Calculated properties

When CoNiAlAs [Pmc2_1, orthorhombic] is calculated with MACE-MPA-0 (machine-learned potential), the lowest optical phonon at the zone centre (negative if imaginary) is 119.0 cm⁻¹.

When ScTaRuFe [P4mm] is calculated with SevenNet-l3i5 (machine-learned potential), the lowest optical phonon at the zone centre (negative if imaginary) is 104.3 cm⁻¹.

When Al2NP [P3m1, trigonal] is calculated with MACE-MPA-0 (machine-learned potential), the lowest optical phonon at the zone centre (negative if imaginary) is 161.8 cm⁻¹.

When BPC2 [P222_1, orthorhombic] is calculated with PBEsol, the lowest optical phonon at the zone centre (negative if imaginary) is 373.7 cm⁻¹.

We ran PET-MAD-S 1.6 (machine-learned potential) on TaReSi4 [C2/m, monoclinic] and found that its lowest optical phonon at the zone centre (negative if imaginary) is 128.0 cm⁻¹.

We ran PBEsol on ZrGeO4 [Cmmm, orthorhombic] and found that its lowest optical phonon at the zone centre (negative if imaginary) is 123.5 cm⁻¹ and its mean electronic relative permittivity is 4.931.

We ran SevenNet-0 (machine-learned potential) on Nb2W3 [C2/m, monoclinic] and found that its lowest optical phonon at the zone centre (negative if imaginary) is 65.06 cm⁻¹.

We ran PBE on ZnSnO3 [C2/m, monoclinic] and found that its lowest optical phonon at the zone centre (negative if imaginary) is 71.74 cm⁻¹.

We ran MACE-MPA-0 (machine-learned potential) on Mg3Zn2O5 [C2/m, monoclinic] and found that its lowest optical phonon at the zone centre (negative if imaginary) is 127.9 cm⁻¹.

We ran PET-OMat-S+D3(BJ) (machine-learned potential) on HfSnS2Se2 [Pm] and found that its lowest optical phonon at the zone centre (negative if imaginary) is 46.86 cm⁻¹.

When Y3Si2I [P-3m1, trigonal] is calculated with PET-OMat-S (machine-learned potential), the lowest optical phonon at the zone centre (negative if imaginary) is 55.68 cm⁻¹.

When Mn2FeNi [P4/mmm, tetragonal] is calculated with PBEsol, the lowest optical phonon at the zone centre (negative if imaginary) is 202.4 cm⁻¹.

When HfNiSi2 [Pmn2_1, orthorhombic] is calculated with PET-OMat-S (machine-learned potential), the lowest optical phonon at the zone centre (negative if imaginary) is 78.77 cm⁻¹.

When Y2ScInN4 [I-4m2, tetragonal] is calculated with PBE, the lowest optical phonon at the zone centre (negative if imaginary) is -60.43 cm⁻¹.

When Al5P4As [R3m, rhombohedral] is calculated with SevenNet-l3i5 (machine-learned potential), the lowest optical phonon at the zone centre (negative if imaginary) is 61.38 cm⁻¹.

When HfMoN2 [P-6m2, hexagonal] is calculated with PET-OMAD-S (machine-learned potential), the lowest optical phonon at the zone centre (negative if imaginary) is 124.5 cm⁻¹.

When Ca2ZnSn [Amm2, orthorhombic] is calculated with PET-OMAD-S (machine-learned potential), the lowest optical phonon at the zone centre (negative if imaginary) is 108.5 cm⁻¹.

When Sc2TaNbN4 [P-6m2, hexagonal] is calculated with PBE, the lowest optical phonon at the zone centre (negative if imaginary) is 114.0 cm⁻¹.

We ran PBEsol on CsCuCl2Br [Cmcm] and found that its lowest optical phonon at the zone centre (negative if imaginary) is -56.15 cm⁻¹.

When Hf3Zr2N5 [C2/m, monoclinic] is calculated with PET-MAD-S 1.6 (machine-learned potential), the lowest optical phonon at the zone centre (negative if imaginary) is 103.8 cm⁻¹.

We ran PET-OMat-S (machine-learned potential) on CoCu [P-6m2, hexagonal] and found that its lowest optical phonon at the zone centre (negative if imaginary) is 110.8 cm⁻¹.

When PtZnSn2 [P-3m1, trigonal] is calculated with PBE, the lowest optical phonon at the zone centre (negative if imaginary) is 73.31 cm⁻¹.

When YSc2N3 [Immm, orthorhombic] is calculated with r2SCAN, the lowest optical phonon at the zone centre (negative if imaginary) is 144.3 cm⁻¹.

We ran PET-OMat-S (machine-learned potential) on VWCo2Si2 [Pmc2_1, orthorhombic] and found that its lowest optical phonon at the zone centre (negative if imaginary) is 122.7 cm⁻¹.